## MgZrCu4 in F-43m, neutral Mg-on-Zr antisite, 24-atom cell, from the pure elements
PET-OMAD-S (machine-learned potential) results
formation energy: 0.3 eV

## InZr4N3 in P63/mmc, v_N× (site 1 of 2), 48-site supercell, all Δμ = 0 relative to the elemental phases
r2SCAN meta-GGA results
formation energy: 3.8 eV

## NaLaTi2O6 in R3, neutral Ti-on-La antisite, 40-atom cell, from the pure elements
vdW-DF-cx results
remark: doubtful: it includes the strain energy of another functional's geometry
formation energy: 3.5 eV

## Al2Pt3La in Cmcm, v_La×, 24-site supercell, all Δμ = 0 relative to the elemental phases
OFR2 results
remark: doubtful: it includes the strain energy of another functional's geometry
formation energy: 4.9 eV

## ScGe2TaO8 in I-4, neutral O vacancy (site 2 of 2), 24-atom cell, from the pure elements
MACE-MPA-0 (machine-learned potential) results
formation energy: 3.8 eV

## In6Se3S2 in C2/m, neutral S interstitial, 33-atom cell, from the pure elements
DFT-LDA results
remark: doubtful: it includes the strain energy of another functional's geometry
formation energy: -0.8 eV

## AuCu3Sn2Bi2 in P3m1, neutral Au-on-Cu antisite (next to 1 Au, 1 Cu and 6 Sn), 32-atom cell, from the pure elements
r2SCAN meta-GGA results
formation energy: -0.3 eV

## Sn3Pd2Mg8 in Cmmm, v_Mg× (7-fold site), 26-site supercell, all Δμ = 0 relative to the elemental phases
r2SCAN meta-GGA results
formation energy: 1.2 eV

## Ge8SSe6Te in P1, Li_i×, 32-site supercell, all Δμ = 0 relative to the elemental phases
optB88-vdW results
remark: doubtful: it includes the strain energy of another functional's geometry
formation energy: 0.5 eV

## GeCr2VSe6 in R3, neutral H interstitial, 40-atom cell, from the pure elements
r2SCAN meta-GGA results
formation energy: 1.0 eV

## PdTi10Sb5 in C2, v_Sb× (next to 10 Ti), 32-site supercell, all Δμ = 0 relative to the elemental phases
SevenNet-0 (machine-learned potential) results
formation energy: 3.2 eV

## ZnCd2SeTe2 in I-4m2, v_Zn×, 30-site supercell, all Δμ = 0 relative to the elemental phases
HSE06 hybrid DFT results
remark: doubtful: it includes the strain energy of another functional's geometry
formation energy: 3.5 eV

## Al4Au4Ba3 in I-42m, Au_i×, 33-site supercell, all Δμ = 0 relative to the elemental phases
DFT (PBEsol) results
formation energy: 0.4 eV

## In5AgCa2 in I4/mmm, In_Ag×, 32-site supercell, all Δμ = 0 relative to the elemental phases
DFT-LDA results
remark: doubtful: it includes the strain energy of another functional's geometry
formation energy: -0.7 eV

## LaBaTe2 in R3m, v_Ba×, 28-site supercell, all Δμ = 0 relative to the elemental phases
DFT (PBEsol) results
formation energy: 1.9 eV

## Ni3PdPt2Fe2 in P4mm, v_Fe× (next to 4 Ni, 4 Pd and 4 Pt), 32-site supercell, all Δμ = 0 relative to the elemental phases
r2SCAN meta-GGA results
remark: doubtful: it includes the strain energy of another functional's geometry
formation energy: 1.3 eV

## BaCu2P2 in P4/nmm, neutral H interstitial, 30-atom cell, from the pure elements
HSE06 hybrid DFT results
remark: doubtful: it includes the strain energy of another functional's geometry
formation energy: 0.0 eV

## SnGeSSe3 in C2/m, Se_Sn×, 24-site supercell, all Δμ = 0 relative to the elemental phases
r²SCAN+rVV10 results
remark: doubtful: it includes the strain energy of another functional's geometry
formation energy: 2.2 eV

## AuRu2Nb2 in P4/mbm, v_Au×, 30-site supercell, all Δμ = 0 relative to the elemental phases
r2SCAN meta-GGA results
formation energy: 2.2 eV

## Sn2Al3ZnCa3 in P31m, Zn_i×, 27-site supercell, all Δμ = 0 relative to the elemental phases
r2SCAN meta-GGA results
remark: doubtful: it includes the strain energy of another functional's geometry
formation energy: 1.7 eV

## Ga4V2Hf in I4/mmm, neutral vanadium antisite on the hafnium site, 28-site supercell, all Δμ = 0 relative to the elemental phases
r²SCAN+D3(BJ)-ATM results
remark: doubtful: it includes the strain energy of another functional's geometry
formation energy: 1.3 eV

## In2Cu3PdZr2 in P-4m2, v_Pd×, 32-site supercell, all Δμ = 0 relative to the elemental phases
PET-OMat-S (machine-learned potential) results
formation energy: 1.7 eV

## Au2Pd7 in P-31m, v_Au×, 27-site supercell, μ_Au at the Au-rich limit
HSE06 hybrid DFT results
remark: doubtful: it includes the strain energy of another functional's geometry
formation energy: 1.4 eV

## La2Rh3GaSi4 in P-4m2, neutral Si vacancy (site 1 of 3), 30-atom cell, from the pure elements
HSE06 hybrid DFT results
remark: doubtful: it includes the strain energy of another functional's geometry
formation energy: 2.1 eV